CoCuNiSi3 (cobalt copper nickel silicide) [R3m, No. 160] was studied in PET-OMat-S (machine-learned potential), where its modulus of rigidity (Hill average) equals 36.44 GPa, its modulus of elasticity (Hill average) equals 101.1 GPa, its second-order elastic constant C11 equals 203.6 GPa, its second-order elastic constant C12 equals 125.8 GPa, its second-order elastic constant C13 equals 119.6 GPa and its second-order elastic constant C33 equals 213.3 GPa.
Cs5KSbAs [P3m1] (2 + 2 superlattice) was studied in PET-OMat-S (machine-learned potential), where its modulus of rigidity (Hill average) equals 4.82 GPa, its modulus of elasticity (Hill average) equals 12.29 GPa, its polycrystalline Poisson's ratio ν (Hill average) equals 0.275, its polycrystalline longitudinal sound velocity equals 2.087 km/s, its polycrystalline transverse sound velocity equals 1.163 km/s and its θD from elastic constants equals 103.0 K.
VMoGe4 (vanadium molybdenum germanide) [Cmme, No. 67] (2/2 superlattice) was studied in PET-MAD-S 1.6 (machine-learned potential), where its modulus of rigidity (Hill average) equals 132.5 GPa, its modulus of elasticity (Hill average) equals 306.4 GPa, its polycrystalline Poisson's ratio ν (Hill average) equals 0.156, its polycrystalline longitudinal sound velocity equals 6.277 km/s, its polycrystalline transverse sound velocity equals 4.007 km/s and its θD from elastic constants equals 535.6 K.
Within MACE-MPA-0 (machine-learned potential), Fe2MnPt2Ni intermetallic [P4mm, No. 99] (remark: not the ground state) is found to have a modulus of rigidity (Hill average) of 86.87 GPa, a modulus of elasticity (Hill average) of 226.6 GPa, a second-order elastic constant C11 of 308.3 GPa, a second-order elastic constant C12 of 87.04 GPa, a second-order elastic constant C13 of 166.5 GPa and a second-order elastic constant C33 of 292.7 GPa.
Within LDA, Pb2SeS [P4/mmm] (1 + 1 superlattice) is found to have a modulus of rigidity (Hill average) of 33.75 GPa, a modulus of elasticity (Hill average) of 85.61 GPa, a polycrystalline Poisson's ratio ν (Hill average) of 0.268, a polycrystalline longitudinal sound velocity of 3.577 km/s, a polycrystalline transverse sound velocity of 2.013 km/s and a θD from elastic constants of 224.6 K.
Sc2Ru intermetallic [P4/mmm, No. 123] was studied in PET-OMAD-S (machine-learned potential), where its modulus of rigidity (Hill average) equals 37.45 GPa, its modulus of elasticity (Hill average) equals 97.30 GPa, its second-order elastic constant C11 equals 181.0 GPa, its second-order elastic constant C12 equals 46.50 GPa, its second-order elastic constant C13 equals 52.05 GPa and its second-order elastic constant C33 equals 94.37 GPa.
cubic Laves phase LaAl2 [Fd-3m] was studied in SevenNet-0 (machine-learned potential), where its modulus of rigidity (Hill average) equals 14.78 GPa, its modulus of elasticity (Hill average) equals 41.25 GPa, its second-order elastic constant C11 equals 92.43 GPa, its second-order elastic constant C12 equals 52.18 GPa, its second-order elastic constant C44 equals 12.00 GPa and its polycrystalline Poisson's ratio ν (Hill average) equals 0.395. Experiment gives it a C11 of 144 GPa.
CrMnAsP [Pm] (1 + 1 superlattice) was studied in SevenNet-0 (machine-learned potential), where its modulus of rigidity (Hill average) equals 58.90 GPa, its modulus of elasticity (Hill average) equals 153.5 GPa, its maximum zone-centre vibrational frequency of the computational cell equals 308.6 cm^-1, its polycrystalline Poisson's ratio ν (Hill average) equals 0.303, its polycrystalline longitudinal sound velocity equals 5.609 km/s and its polycrystalline transverse sound velocity equals 2.980 km/s.
Within PET-OMat-S (machine-learned potential), NbGa intermetallic [I4_1/amd, No. 141] is found to have a modulus of rigidity (Hill average) of 77.40 GPa, a modulus of elasticity (Hill average) of 198.2 GPa, a second-order elastic constant C11 of 233.4 GPa, a second-order elastic constant C12 of 123.7 GPa, a second-order elastic constant C13 of 88.88 GPa and a second-order elastic constant C33 of 281.4 GPa.
tetragonal SiS2 [I-42d] was studied in PET-OMat-S (machine-learned potential), where its modulus of rigidity (Hill average) equals 17.45 GPa, its modulus of elasticity (Hill average) equals 42.05 GPa, its second-order elastic constant C11 equals 49.05 GPa, its second-order elastic constant C12 equals -3.84 GPa, its second-order elastic constant C13 equals 22.82 GPa and its second-order elastic constant C33 equals 42.91 GPa.
Fe3CuBi2Sb2Te4 [P1, No. 1] (2/2 superlattice) was studied in SevenNet-0 (machine-learned potential) (remark: not the ground state; doubtful: it relaxed to a cell whose proportions differ from the given one's by over 8%), where its modulus of rigidity (Hill average) equals 5.47 GPa, its modulus of elasticity (Hill average) equals 15.15 GPa, its polycrystalline Poisson's ratio ν (Hill average) equals 0.386, its polycrystalline longitudinal sound velocity equals 2.182 km/s, its polycrystalline transverse sound velocity equals 0.940 km/s and its θD from elastic constants equals 100.2 K.
Within MACE-MPA-0 (machine-learned potential), CoCuAuNi2 [Pmn21] (2 + 2 superlattice) is found to have a modulus of rigidity (Hill average) of 63.05 GPa, a modulus of elasticity (Hill average) of 167.1 GPa, a polycrystalline Poisson's ratio ν (Hill average) of 0.325, a polycrystalline longitudinal sound velocity of 4.612 km/s, a polycrystalline transverse sound velocity of 2.348 km/s and a θD from elastic constants of 335.9 K.
Within MACE-MPA-0 (machine-learned potential), NiAuCuIn intermetallic [P4_2/mmc, No. 131] is found to have a modulus of rigidity (Hill average) of 28.01 GPa, a modulus of elasticity (Hill average) of 78.45 GPa, a second-order elastic constant C11 of 191.6 GPa, a second-order elastic constant C12 of 73.88 GPa, a second-order elastic constant C13 of 129.2 GPa and a second-order elastic constant C33 of 135.2 GPa.
Within PBEsol, MoWCoNi [P4/mmm] (2 + 2 superlattice) is found to have a modulus of rigidity (Hill average) of 123.4 GPa, a modulus of elasticity (Hill average) of 322.4 GPa and a polycrystalline Poisson's ratio ν (Hill average) of 0.306.
Within PET-OMat-S (machine-learned potential), Co2PdNi3 intermetallic [P3m1, No. 156] is found to have a modulus of rigidity (Hill average) of 87.58 GPa, a modulus of elasticity (Hill average) of 226.9 GPa, a second-order elastic constant C11 of 332.2 GPa, a second-order elastic constant C12 of 131.6 GPa, a second-order elastic constant C13 of 98.19 GPa and a second-order elastic constant C33 of 344.6 GPa.
Within PET-OMat-S (machine-learned potential), Zn4TeSSe2 [I-4, No. 82] (1/1 superlattice) is found to have a modulus of rigidity (Hill average) of 26.83 GPa, a modulus of elasticity (Hill average) of 69.07 GPa, a maximum zone-centre vibrational frequency of the computational cell of 265.4 cm^-1, a polycrystalline Poisson's ratio ν (Hill average) of 0.287, a polycrystalline longitudinal sound velocity of 4.247 km/s and a polycrystalline transverse sound velocity of 2.320 km/s.
SrRhNiSb2 (strontium rhodium nickel antimonide) [P4/nmm, No. 129] was studied in SevenNet-l3i5 (machine-learned potential), where its modulus of rigidity (Hill average) equals 23.79 GPa, its modulus of elasticity (Hill average) equals 65.33 GPa, its second-order elastic constant C11 equals 119.6 GPa, its second-order elastic constant C12 equals 57.86 GPa, its second-order elastic constant C13 equals 74.88 GPa and its second-order elastic constant C33 equals 118.2 GPa.
Fe2Pd4CuAg intermetallic [P4/mmm, No. 123] (1/1 superlattice) was studied in EAM (force field), where its modulus of rigidity (Hill average) equals 45.44 GPa, its modulus of elasticity (Hill average) equals 124.5 GPa, its second-order elastic constant C11 equals 241.5 GPa, its second-order elastic constant C12 equals 103.9 GPa, its second-order elastic constant C13 equals 145.3 GPa and its second-order elastic constant C33 equals 170.9 GPa.
NiIn2 intermetallic [I4/mcm, No. 140] was studied in SevenNet-0 (machine-learned potential), where its modulus of rigidity (Hill average) equals 17.12 GPa, its modulus of elasticity (Hill average) equals 47.97 GPa, its second-order elastic constant C11 equals 122.6 GPa, its second-order elastic constant C12 equals 72.32 GPa, its second-order elastic constant C13 equals 70.25 GPa and its second-order elastic constant C33 equals 81.31 GPa.
Nb4Cr2IrRh [P4/mmm] (1 + 1 superlattice) was studied in MACE-MPA-0 (machine-learned potential), where its modulus of rigidity (Hill average) equals 49.87 GPa, its modulus of elasticity (Hill average) equals 139.4 GPa, its second-order elastic constant C11 equals 287.2 GPa, its second-order elastic constant C12 equals 182.5 GPa, its second-order elastic constant C13 equals 204.2 GPa and its second-order elastic constant C33 equals 296.0 GPa.
Hf3N (hafnium nitride) [R-3c, No. 167] was studied in SevenNet-l3i5 (machine-learned potential), where its modulus of rigidity (Hill average) equals 48.47 GPa, its modulus of elasticity (Hill average) equals 130.0 GPa, its second-order elastic constant C11 equals 193.6 GPa, its second-order elastic constant C12 equals 95.63 GPa, its second-order elastic constant C13 equals 108.4 GPa and its second-order elastic constant C33 equals 220.5 GPa.
Within LDA, CuInSeS [Pmm2, No. 25] (1/1 superlattice) is found to have a modulus of rigidity (Hill average) of 25.81 GPa, a modulus of elasticity (Hill average) of 69.47 GPa, a maximum zone-centre vibrational frequency of the computational cell of 294.0 cm^-1, a polycrystalline Poisson's ratio ν (Hill average) of 0.346, a polycrystalline longitudinal sound velocity of 4.471 km/s and a polycrystalline transverse sound velocity of 2.170 km/s.
Within PBEsol, CrHfCN [Pmma, No. 51] (2/2 superlattice) is found to have a modulus of rigidity (Hill average) of 162.2 GPa, a modulus of elasticity (Hill average) of 398.6 GPa, a polycrystalline Poisson's ratio ν (Hill average) of 0.229, a polycrystalline longitudinal sound velocity of 6.700 km/s, a polycrystalline transverse sound velocity of 3.974 km/s and a θD from elastic constants of 601.0 K.
SrO [P63/mmc] was studied in r2SCAN, where its modulus of rigidity (Hill average) equals 48.80 GPa, its modulus of elasticity (Hill average) equals 124.0 GPa, its second-order elastic constant C11 equals 155.5 GPa, its second-order elastic constant C12 equals 68.11 GPa, its second-order elastic constant C13 equals 32.31 GPa and its second-order elastic constant C33 equals 238.6 GPa. Experimentally, SrO (cubic, Fm-3m) has a Young's modulus of 143 GPa (polycrystal, 293 K, isotropic average from single-crystal data). Experimentally, SrO (rock salt, Fm-3m) has a shear modulus of 59.1 GPa (single crystal, 298 K, Hill average from single-crystal constants, ultrasonic pulse).
SrRhNiBiSb [P4/nmm, No. 129] (1/1 superlattice) was studied in SevenNet-l3i5 (machine-learned potential), where its modulus of rigidity (Hill average) equals 19.73 GPa, its modulus of elasticity (Hill average) equals 54.24 GPa, its second-order elastic constant C11 equals 108.2 GPa, its second-order elastic constant C12 equals 54.14 GPa, its second-order elastic constant C13 equals 58.17 GPa and its second-order elastic constant C33 equals 91.06 GPa.
CoNiFeCu intermetallic [Pmn2_1, No. 31] (2/2 superlattice) was studied in PET-OMat-S (machine-learned potential), where its modulus of rigidity (Hill average) equals 67.78 GPa, its modulus of elasticity (Hill average) equals 176.3 GPa, its polycrystalline Poisson's ratio ν (Hill average) equals 0.300, its polycrystalline longitudinal sound velocity equals 5.217 km/s, its polycrystalline transverse sound velocity equals 2.787 km/s and its θD from elastic constants equals 413.3 K.
Fe2Pd3Au [Cmmm] was studied in EAM (force field), where its modulus of rigidity (Hill average) equals 52.49 GPa, its modulus of elasticity (Hill average) equals 143.6 GPa, its polycrystalline Poisson's ratio ν (Hill average) equals 0.368, its polycrystalline longitudinal sound velocity equals 4.519 km/s, its polycrystalline transverse sound velocity equals 2.064 km/s and its θD from elastic constants equals 286.6 K.
Within PET-MAD-S 1.6 (machine-learned potential), CsRbAgCuTe2 [P-6m2, No. 187] (2/2 superlattice) is found to have a modulus of rigidity (Hill average) of 16.06 GPa, a modulus of elasticity (Hill average) of 40.21 GPa, a second-order elastic constant C11 of 64.43 GPa, a second-order elastic constant C12 of 27.36 GPa, a second-order elastic constant C13 of 10.93 GPa and a second-order elastic constant C33 of 34.28 GPa.
Within PBEsol, MgYCuAsP [P3m1, No. 156] (1/1 superlattice) is found to have a modulus of rigidity (Hill average) of 48.82 GPa, a modulus of elasticity (Hill average) of 122.9 GPa, a second-order elastic constant C11 of 159.8 GPa, a second-order elastic constant C12 of 52.79 GPa, a second-order elastic constant C13 of 51.82 GPa and a second-order elastic constant C33 of 134.5 GPa.
half-Heusler YbPtSb was studied in SevenNet-l3i5 (machine-learned potential), where its modulus of rigidity (Hill average) equals 26.74 GPa, its modulus of elasticity (Hill average) equals 72.40 GPa, its second-order elastic constant C11 equals 121.0 GPa, its second-order elastic constant C12 equals 63.43 GPa, its second-order elastic constant C44 equals 25.44 GPa and its polycrystalline Poisson's ratio ν (Hill average) equals 0.354.
BaSrEuBi2 intermetallic [P2/m, No. 10] (1/1 superlattice) was studied in PET-OMat-S (machine-learned potential), where its modulus of rigidity (Hill average) equals 10.88 GPa, its modulus of elasticity (Hill average) equals 28.58 GPa, its polycrystalline Poisson's ratio ν (Hill average) equals 0.313, its polycrystalline longitudinal sound velocity equals 2.546 km/s, its polycrystalline transverse sound velocity equals 1.329 km/s and its θD from elastic constants equals 126.5 K.
Within SevenNet-0 (machine-learned potential), U2SbAsSe2 [P2_1/m, No. 11] (2/2 superlattice) is found to have a modulus of rigidity (Hill average) of 29.74 GPa, a modulus of elasticity (Hill average) of 78.45 GPa, a polycrystalline Poisson's ratio ν (Hill average) of 0.319, a polycrystalline longitudinal sound velocity of 3.373 km/s, a polycrystalline transverse sound velocity of 1.739 km/s and a θD from elastic constants of 202.7 K.